With r2SCAN, we obtain for Sr$_{5}$In$_{4}$ [Pnma, orthorhombic] a shear elastic modulus of 11 GPa and a Young's modulus of elasticity of 27 GPa.
Calculations on LaPaTi$_{2}$N$_{4}$ [Pmmn, orthorhombic] with r2SCAN yield a shear elastic modulus of 107 GPa and a Young's modulus of elasticity of 271 GPa.
Calculations on Ba$_{4}$Lu$_{6}$O$_{13}$ [Iba2, orthorhombic] with r2SCAN yield a shear elastic modulus of 56 GPa and a Young's modulus of elasticity of 144 GPa.
With r2SCAN, we obtain for Ni21In2P6 [Fm-3m] a shear elastic modulus of 61 GPa and a Young's modulus of elasticity of 166 GPa.
Calculations on W3Ir2Pt3 [Amm2] with r2SCAN yield a shear elastic modulus of 160 GPa and a Young's modulus of elasticity of 413 GPa.
Calculations on FeRh$_{2}$Zn [Fm-3m, cubic] with r2SCAN yield a shear elastic modulus of 91 GPa and a Young's modulus of elasticity of 238 GPa.
With r²SCAN+rVV10, we obtain for KSr$_{2}$Ni$_{5}$Ge$_{5}$ [P4/nmm, tetragonal] a shear elastic modulus of 25 GPa and a Young's modulus of elasticity of 60 GPa.
Calculations on boron arsenide [P6$_{3}$mc, hexagonal] with r²SCAN+rVV10 yield a shear elastic modulus of 138 GPa and a Young's modulus of elasticity of 314 GPa. Experimentally, BAs (cubic, F-43m) has a shear modulus of 128 GPa and a Young's modulus of 388 GPa (single crystal).
With r2SCAN, we obtain for CaIrSi [P4/nmm, tetragonal] a shear elastic modulus of 58 GPa and a Young's modulus of elasticity of 140 GPa.
With r2SCAN, we obtain for TiSiAs [Pnma, orthorhombic] a shear elastic modulus of 89 GPa and a Young's modulus of elasticity of 217 GPa.
Calculations on Co4Sn6Tm [I-42m] with r2SCAN yield a shear elastic modulus of 57 GPa and a Young's modulus of elasticity of 145 GPa.
With r2SCAN, we obtain for Nb$_{7}$Ru$_{6}$B$_{8}$ [P6/m, hexagonal] a shear elastic modulus of 170 GPa and a Young's modulus of elasticity of 426 GPa.
With r²SCAN+D4, we obtain for Bi2TeS2 [Pnma] a shear elastic modulus of 14 GPa and a Young's modulus of elasticity of 37 GPa.
With r2SCAN, we obtain for boron carbide [Cm, monoclinic] a shear elastic modulus of 212 GPa and a Young's modulus of elasticity of 495 GPa. Measurements on B4C (B4C type, R-3m) find a shear modulus of 184 GPa. Measurements on B4C (R-3m) find a Young's modulus of 450 GPa (technical ceramic).
With r²SCAN+rVV10, we obtain for Cs2Ge2Se5 [P-43m] a shear elastic modulus of 3 GPa and a Young's modulus of elasticity of 9 GPa.
Calculations on CsCr$_{6}$Ge$_{5}$Te$_{18}$ [P-3m1, trigonal] with r²SCAN+rVV10 yield a shear elastic modulus of 8 GPa and a Young's modulus of elasticity of 21 GPa.
Calculations on Ti2Cr2AlC3 [P63/mmc] with r2SCAN yield a shear elastic modulus of 142 GPa and a Young's modulus of elasticity of 339 GPa.
Calculations on Ti$_{2}$PSe$_{2}$ [R-3m, rhombohedral] with r2SCAN yield a shear elastic modulus of 26 GPa and a Young's modulus of elasticity of 64 GPa.
Calculations on HfTaCN [P63mc] with r2SCAN yield a shear elastic modulus of 213 GPa and a Young's modulus of elasticity of 517 GPa.
With r2SCAN, we obtain for MgZnBe$_{2}$Te$_{4}$ [Pc, monoclinic] a shear elastic modulus of 26 GPa and a Young's modulus of elasticity of 68 GPa.
Calculations on Cu$_{2}$SnP [R-3m, rhombohedral] with r2SCAN yield a shear elastic modulus of 15 GPa and a Young's modulus of elasticity of 41 GPa.
With r²SCAN+rVV10, we obtain for Sb$_{2}$TeSe$_{2}$ [Pnma, orthorhombic] a shear elastic modulus of 14 GPa and a Young's modulus of elasticity of 36 GPa.
Calculations on CaSc$_{8}$Pt$_{10}$ [I4/m, tetragonal] with r2SCAN yield a shear elastic modulus of 34 GPa and a Young's modulus of elasticity of 92 GPa.
With r²SCAN+rVV10, we obtain for silicon disulfide [C2/c, monoclinic] a shear elastic modulus of 11 GPa and a Young's modulus of elasticity of 27 GPa.